Within DFT (PBEsol), CaAuP [P6_3/mmc] is found to have a theoretical band gap of 0.0 eV.

Cu2ZnSnS3Se [P1] (+2% uniaxial strain along [010], other dimensions held) was studied in GW (G0W0@HSE06), where its theoretical band gap equals 1.0 eV.

SrNi2Cu3 [P6/mmm] (fixed SrNi2Zn3 cell) was studied in DFT (r2SCAN), where its theoretical band gap equals 0.0 eV.

Within GW (G0W0@LDA), NOF [P2_12_12_1] (P = 4.5 GPa) (remark: doubtful: the cells may differ in a second way, such as a distortion that only some of them made, so their differences needn't come from the stated change) is found to have a theoretical band gap of 4.9 eV.